Simulation summary

low-density a-InGaZnO4 model with ρ = 5.24 g·cm⁻³, O atom (bonded to 3 In and 1 Ga; to 2 In and 1 Ga without the defect; 2.66 Å from the defect) at an O vacancy holding two H (charge +2; as one H on metal and a hydroxyl; the missing O was bonded to 2 In and 1 Ga; nearest metals Ga at 1.8 Å, In at 2.3 Å, In at 2.4 Å, Ga at 3.2 Å and In at 3.4 Å) by HSE06 on r²SCAN geometries (remark: such values missed their lab check; a learned potential made the glass; the sign means little, as η is near 1) -> electric quadrupole coupling constant C_Q of the O-17 nucleus 2.90 MHz